Compound & Symmetry & Theory & Magnetic moment [μB per atom] \\
\hline
Sr₂Cu(HSeO₃)₂(SeO₃)₂ & No. 2 & r²SCAN & 0.00 \\
Ca₂CrNb₂O₈ & No. 2 & r2SCAN+U & 0.00 \\